Calculated properties

[r²SCAN+rVV10] Rb2SnTeSe2 in P-1, triclinic: Sn-site Vzz = -12.4 ×10²¹ V/m², ηQ(Sn) = 0.82, Te-site Vzz = 63.8 ×10²¹ V/m², ηQ(Te) = 0.02
[DFT (r2SCAN)] Rb4V6O12(TeO6)(TeO3)2 in R-3c, rhombohedral: V-site Vzz = -3.66 ×10²¹ V/m², ηQ(V) = 0.85, modulus of the vanadium nuclear quadrupole coupling e²Qq/h = 4.60 MHz, highest pure quadrupole resonance frequency of vanadium = 0.910 MHz
[r²SCAN+rVV10] Rb2BaCdBr6 in P2_1/c, monoclinic: Rb-site Vzz = -1.96 ×10²¹ V/m², ηQ(Rb) = 0.30, modulus of the rubidium nuclear quadrupole coupling e²Qq/h = 6.32 MHz, highest pure quadrupole resonance frequency of rubidium = 3.21 MHz, Ba-site Vzz = 1.52 ×10²¹ V/m², ηQ(Ba) = 0.28
[r²SCAN+rVV10] CeHCl2 in P6_3/mmc, hexagonal: H-site Vzz = -0.44 ×10²¹ V/m², ηQ(H) = 0.00, modulus of the hydrogen nuclear quadrupole coupling e²Qq/h = 0.030 MHz, highest pure quadrupole resonance frequency of hydrogen = 0.023 MHz, Cl-site Vzz = -0.25 ×10²¹ V/m², ηQ(Cl) = 0.09
[r²SCAN+U] MnCr2Ti3(PO4)6 in P1, triclinic: Mn-site Vzz = 3.28 ×10²¹ V/m², ηQ(Mn) = 0.77, modulus of the manganese nuclear quadrupole coupling e²Qq/h = 26.2 MHz, highest pure quadrupole resonance frequency of manganese = 7.20 MHz
[DFT (r2SCAN)] La3Ru2Si4 in C2/m, monoclinic: Ru-site Vzz = 2.16 ×10²¹ V/m², ηQ(Ru) = 0.94, modulus of the ruthenium nuclear quadrupole coupling e²Qq/h = 24.0 MHz, highest pure quadrupole resonance frequency of ruthenium = 6.41 MHz
[DFT (r2SCAN)] MnPt2Zn6 in C2/m, monoclinic: Mn-site Vzz = 4.82 ×10²¹ V/m², ηQ(Mn) = 0.06, modulus of the manganese nuclear quadrupole coupling e²Qq/h = 38.4 MHz, highest pure quadrupole resonance frequency of manganese = 11.5 MHz
[DFT (r2SCAN)] Y2In5Ga in Pbam, orthorhombic: Y-site Vzz = 0.79 ×10²¹ V/m², ηQ(Y) = 0.14, Ga-site Vzz = 8.24 ×10²¹ V/m², ηQ(Ga) = 0.07, modulus of the gallium nuclear quadrupole coupling e²Qq/h = 34.1 MHz, highest pure quadrupole resonance frequency of gallium = 17.0 MHz
[r²SCAN+rVV10] Sr2RhSi in R3m, rhombohedral: Rh-site Vzz = 7.00 ×10²¹ V/m², ηQ(Rh) = 0.00, Si-site Vzz = 4.05 ×10²¹ V/m², ηQ(Si) = 0.00
[r²SCAN+rVV10] SnGeSe2 in Pmn2_1, orthorhombic: Sn-site Vzz = -12.0 ×10²¹ V/m², ηQ(Sn) = 0.35, Ge-site Vzz = -7.49 ×10²¹ V/m², ηQ(Ge) = 0.16, modulus of the germanium nuclear quadrupole coupling e²Qq/h = 35.5 MHz, highest pure quadrupole resonance frequency of germanium = 5.90 MHz
[r²SCAN+rVV10] In5Br3Cl2 in C2/m: Cl-site Vzz = 0.54 ×10²¹ V/m², ηQ(Cl) = 0.05, modulus of the chlorine nuclear quadrupole coupling e²Qq/h = 1.07 MHz, highest pure quadrupole resonance frequency of chlorine = 0.533 MHz
[DFT (r2SCAN)] Y5PdCu4 in P4/mmm, tetragonal: Pd-site Vzz = -1.63 ×10²¹ V/m², ηQ(Pd) = 0.00, modulus of the palladium nuclear quadrupole coupling e²Qq/h = 26.0 MHz, highest pure quadrupole resonance frequency of palladium = 7.80 MHz
[r²SCAN+U] Sr2UF8 in C2/m, monoclinic: Sr-site Vzz = 4.72 ×10²¹ V/m², ηQ(Sr) = 0.25, modulus of the strontium nuclear quadrupole coupling e²Qq/h = 34.8 MHz, highest pure quadrupole resonance frequency of strontium = 5.78 MHz
[DFT (r2SCAN)] Sc8P3NS4 in R-3m, rhombohedral: P-site Vzz = -0.29 ×10²¹ V/m², ηQ(P) = 0.83, N-site Vzz = 0.40 ×10²¹ V/m², ηQ(N) = 0.00, modulus of the nitrogen nuclear quadrupole coupling e²Qq/h = 0.196 MHz, highest pure quadrupole resonance frequency of nitrogen = 0.147 MHz
[DFT (r2SCAN)] LaNiAl3 in Pnma, orthorhombic: La-site Vzz = 11.5 ×10²¹ V/m², ηQ(La) = 0.50, modulus of the lanthanum nuclear quadrupole coupling e²Qq/h = 57.1 MHz, highest pure quadrupole resonance frequency of lanthanum = 11.9 MHz, Ni-site Vzz = 2.18 ×10²¹ V/m², ηQ(Ni) = 0.12
[DFT (r2SCAN)] SrHf4(PO4)6 in R-3: Sr-site Vzz = -11.9 ×10²¹ V/m², ηQ(Sr) = 0.00, modulus of the strontium nuclear quadrupole coupling e²Qq/h = 87.5 MHz, highest pure quadrupole resonance frequency of strontium = 14.6 MHz, P-site Vzz = 0.84 ×10²¹ V/m², ηQ(P) = 0.83
[DFT (r2SCAN)] LuCd3 in Cmcm, orthorhombic: Lu-site Vzz = -7.99 ×10²¹ V/m², ηQ(Lu) = 0.47, modulus of the lutetium nuclear quadrupole coupling e²Qq/h = 674 MHz, highest pure quadrupole resonance frequency of lutetium = 141 MHz
[DFT (r2SCAN)] Sc9Mg5Ni4 in P4/mmm: Ni-site Vzz = -3.70 ×10²¹ V/m², ηQ(Ni) = 0.05, modulus of the nickel nuclear quadrupole coupling e²Qq/h = 14.5 MHz, highest pure quadrupole resonance frequency of nickel = 7.25 MHz
[DFT (r2SCAN)] Sc6As2Se3S in C2/m, monoclinic: As-site Vzz = 0.50 ×10²¹ V/m², ηQ(As) = 0.75, modulus of the arsenic nuclear quadrupole coupling e²Qq/h = 3.74 MHz, highest pure quadrupole resonance frequency of arsenic = 2.04 MHz, S-site Vzz = -0.63 ×10²¹ V/m², ηQ(S) = 0.90
[r²SCAN+rVV10] Ba8As3PCl4 in R-3m: As-site Vzz = 3.52 ×10²¹ V/m², ηQ(As) = 0.08, modulus of the arsenic nuclear quadrupole coupling e²Qq/h = 26.5 MHz, highest pure quadrupole resonance frequency of arsenic = 13.2 MHz, P-site Vzz = 1.43 ×10²¹ V/m², ηQ(P) = 0.00
[r²SCAN+rVV10] TlNdSe2 in R-3m: Tl-site Vzz = -4.83 ×10²¹ V/m², ηQ(Tl) = 0.00, Se-site Vzz = 2.21 ×10²¹ V/m², ηQ(Se) = 0.00
[r²SCAN+rVV10] Tl3TaSeS3 in R3m, rhombohedral: Tl-site Vzz = -12.2 ×10²¹ V/m², ηQ(Tl) = 0.08, Ta-site Vzz = 1.14 ×10²¹ V/m², ηQ(Ta) = 0.00, modulus of the tantalum nuclear quadrupole coupling e²Qq/h = 87.7 MHz, highest pure quadrupole resonance frequency of tantalum = 18.8 MHz
[DFT (r2SCAN)] ScMgPd2Al2 in P-3m1: Al-site Vzz = 3.70 ×10²¹ V/m², ηQ(Al) = 0.00, modulus of the aluminum nuclear quadrupole coupling e²Qq/h = 13.1 MHz, highest pure quadrupole resonance frequency of aluminum = 3.94 MHz
[DFT (r2SCAN)] Cr2BeB2 in P4/mbm: Cr-site Vzz = -1.88 ×10²¹ V/m², ηQ(Cr) = 0.69, modulus of the chromium nuclear quadrupole coupling e²Qq/h = 6.81 MHz, highest pure quadrupole resonance frequency of chromium = 3.66 MHz, Be-site Vzz = -0.09 ×10²¹ V/m², ηQ(Be) = 0.00
[DFT (r2SCAN)] TaV5S2 in Immm, orthorhombic: Ta-site Vzz = 15.8 ×10²¹ V/m², ηQ(Ta) = 0.69, modulus of the tantalum nuclear quadrupole coupling e²Qq/h = 1208 MHz, highest pure quadrupole resonance frequency of tantalum = 246 MHz, S-site Vzz = 1.51 ×10²¹ V/m², ηQ(S) = 0.73
[DFT (r2SCAN)] Pd2HfIn in P4/mmm: Pd-site Vzz = -7.35 ×10²¹ V/m², ηQ(Pd) = 0.00, modulus of the palladium nuclear quadrupole coupling e²Qq/h = 117 MHz, highest pure quadrupole resonance frequency of palladium = 35.2 MHz, Hf-site Vzz = 7.63 ×10²¹ V/m², ηQ(Hf) = 0.00
[DFT (r2SCAN)] WMnCo in Imma, orthorhombic: Co-site Vzz = 2.02 ×10²¹ V/m², ηQ(Co) = 0.10, modulus of the cobalt nuclear quadrupole coupling e²Qq/h = 20.5 MHz, highest pure quadrupole resonance frequency of cobalt = 4.38 MHz
[DFT (r2SCAN)] Rb3K2IrO6 in C2/m: K-site Vzz = 4.17 ×10²¹ V/m², ηQ(K) = 0.12, modulus of the potassium nuclear quadrupole coupling e²Qq/h = 6.08 MHz, highest pure quadrupole resonance frequency of potassium = 3.05 MHz
[DFT (r2SCAN)] Pb2TeO6 in P-31c, trigonal: Te-site Vzz = 2.92 ×10²¹ V/m², ηQ(Te) = 0.00, O-site Vzz = -10.7 ×10²¹ V/m², ηQ(O) = 0.89, modulus of the oxygen nuclear quadrupole coupling e²Qq/h = 6.65 MHz, highest pure quadrupole resonance frequency of oxygen = 1.79 MHz
[DFT (r2SCAN)] Sc6C2O in C2/m, monoclinic: C-site Vzz = 0.67 ×10²¹ V/m², ηQ(C) = 0.43, O-site Vzz = -1.28 ×10²¹ V/m², ηQ(O) = 0.15, modulus of the oxygen nuclear quadrupole coupling e²Qq/h = 0.795 MHz, highest pure quadrupole resonance frequency of oxygen = 0.237 MHz
[r²SCAN+rVV10] CsK3H4 in I4/mmm, tetragonal: Cs-site Vzz = 5.68 ×10²¹ V/m², ηQ(Cs) = 0.00, modulus of the cesium nuclear quadrupole coupling e²Qq/h = 0.471 MHz, highest pure quadrupole resonance frequency of cesium = 0.101 MHz
[r²SCAN+U] Cs2NaUOF5 in I4mm, tetragonal: Cs-site Vzz = -4.49 ×10²¹ V/m², ηQ(Cs) = 0.18, modulus of the cesium nuclear quadrupole coupling e²Qq/h = 0.372 MHz, highest pure quadrupole resonance frequency of cesium = 0.079 MHz, Na-site Vzz = -0.042 ×10²¹ V/m², ηQ(Na) = 0.62